LDA on r2SCAN+rVV10 geometries run on W/o-Hf0.5Zr0.5O2/W stack in short circuit ((001)-oriented Pca2_1 film, (110)-oriented metal), 8 cation planes thick, ordered alloy, bcc W strained to fit the film, abrupt single-domain model, polarization counted from cubic fluorite, with 1/2 O added for each outermost cation at its top interface, at the bottom electrode (remark: the same calculation in r2SCAN+rVV10 missed its lab check; includes any change in the interface's bonding) finished: ΔφBn on switching P from pointing toward the electrode to pointing away from it = -0.30 eV